Simulation summary

crystal & symmetry & method & result \\
\hline
γ-PdCl2 & P21/c & HSE06+D3 & net magnetic moment μ 0.0 μB/atom \\
CsLaHgTe3 & Cmcm & r2SCAN & volumetric mass density 5.84 g/cm3; formation energy with respect to competing phases -30 meV per atom; cohesive energy per atom 3.26 eV/atom \\